With PBEsol, we obtain for ZrInSi<sub>2</sub> [P4/mmm, tetragonal] (on the lattice of ZrInAl2) a D(E) averaged from about 0.2 eV below to about 0.2 eV above E<sub>F</sub> of 0.528 states/eV per atom, a ħω_p (directional average) of 7.187 eV, an unscreened plasma energy in the basal plane of 7.299 eV, a bare c-axis plasma frequency ω<sub>p</sub>,c of 6.957 eV, a ⟨ρλ⟩ (orientational average) of 8.361 10⁻¹⁶ Ω m² and a ρλ perpendicular to the c-axis of 8.110 10⁻¹⁶ Ω m².
Calculations on Ni<sub>2</sub>CuAl [I4/mmm, tetragonal] (-1% biaxial strain in the (001) plane) with rev-vdW-DF2 yield an average volume per atom of 11.4 Å^3/atom.
Calculations on CrIr<sub>5</sub> [Cmmm, orthorhombic] with r2SCAN (remark: without LO-TO splitting) yield a maximum zone-center phonon frequency (no LO-TO splitting) of 254 cm^-1.
With HSE06, we obtain for MgZn<sub>4</sub>Se<sub>5</sub> [I-4, tetragonal] a calculated electronic band gap of 2.66 eV.
Calculations on LiAt [F-43m, cubic] with HSE06 (remark: without LO-TO splitting) yield a maximum zone-center phonon frequency (no LO-TO splitting) of 243 cm^-1.
With LDA, we obtain for BSF [P2<sub>1</sub>/m, monoclinic] (remark: without LO-TO splitting) a maximum zone-center phonon frequency (no LO-TO splitting) of 1265 cm^-1.
Calculations on Nb<sub>2</sub>S<sub>5</sub> [Fdd2, orthorhombic] with r2SCAN (remark: doubtful: this method may have relaxed the cell to another structure than the given one; without LO-TO splitting) yield a maximum zone-center phonon frequency (no LO-TO splitting) of 540 cm^-1.
With rev-vdW-DF2, we obtain for SiGe<sub>3</sub> [R3m, rhombohedral] (-3% biaxial strain in the (0001) plane) an average volume per atom of 21.9 Å^3/atom.
With vdW-DF-C09, we obtain for La2Te2S [R-3m] (remark: without LO-TO splitting) a maximum zone-center phonon frequency (no LO-TO splitting) of 209 cm^-1.
Calculations on Y<sub>2</sub>ZrIn<sub>2</sub> [Immm, orthorhombic] with HSEsol yield a D(E) averaged from about 0.2 eV below to about 0.2 eV above E<sub>F</sub> of 0.849 states/eV per atom.
With GLLB-SC, we obtain for Mg<sub>2</sub>Zn<sub>4</sub>S<sub>2</sub>TeSe<sub>3</sub> [C2, monoclinic] a calculated E<sub>g</sub>^dir of 2.717 eV.
Calculations on MgSn<sub>2</sub>Se<sub>3</sub> [P-3m1, trigonal] with PET-OMAD-S (machine-learned potential) yield an average volume per atom of 24.4 Å^3/atom.